First-principles data

Q: What does r2SCAN+rVV10 give for a Ni3N (0001)/LaZn (111) stack?
A: The ideal work of separation is 3.42 J m-2, the shortest interatomic distance across the interface is 2.05 Å and the Φ(Ni3N) − Φ(LaZn) is 3.11 eV.